Calculated properties

amorphous ternary oxide containing indium and zinc in a mole ratio of 1 to 2, O atom (bonded to 4 Zn; 3.90 Å from the defect) at interstitial H (charge -1; as H on metal; nearest metals Zn at 1.7 Å, Zn at 1.7 Å, Zn at 2.6 Å, Zn at 2.7 Å and Zn at 2.9 Å) by r2SCAN (remark: not checked against measurements; a learned potential made the glass; usually not the lowest form at this charge; includes a lasting rearrangement of the glass; without the cell's charged background, about 0.2 eV higher per unit of positive charge; with the core hole its sign may differ) -> O 1s binding energy shift in the initial-state approximation, relative to the O mean in the pristine film 0.31 eV, O 1s BE shift (initial state only, same atom, defective minus pristine) -0.03 eV
InGaZnO4 in the amorphous phase, O atom (bonded to 2 In and 2 Zn; 2.74 Å from the defect) at an O vacancy holding one H (charge -1; as H on metal; the missing O was bonded to 3 In and 1 Zn; nearest metals In at 1.7 Å, Zn at 1.7 Å, In at 2.1 Å, In at 2.5 Å and Ga at 3.6 Å) by HSE06 on r2SCAN geometries (remark: such values missed their lab check; a learned potential made the glass; it may ionize in a larger cell; metals trap two of the electrons, and in HSE06 such forms are almost never as stable as charge +1) -> C_Q(¹⁷O) 3.55 MHz